Simulation summary

crystal & system & functional & remark & nuclear quadrupole coupling constant C_Q of ¹⁷O [MHz] \\
\hline
a-InGaZnO₄ cooled at a rate of 3 × 10¹² K/s & O atom (bonded to 2 In and 1 Ga at 1.80 to 2.16 Å), melt-quench model no. 7, without defects & LAK on r2SCAN geometries & such values missed their lab check; a learned potential made the glass & 4.76 \\